First-principles data

| Crystal | System | Functional | Remark | A<sub>iso</sub>(⁶⁹Ga) [MHz] | ⁶⁹Ga anisotropic hyperfine parameter b (A∥ = a + 2b) [MHz] |
|---|---|---|---|---|---|
| α-GaN | B<sub>Ga</sub>-N<sub>i</sub> pair, charge +1, spin 1, about Cs symmetry, nucleus: Ga with 4 N at 1.93 to 1.96 Å, 4.27 Å from the atom with the most spin, mean of 2 alike | r2SCAN on HSE06 geometries | the isotropic part lacks core polarization; in a test radical the isotropic part was over 25% off the all-electron value | 23.5 | 2.21 |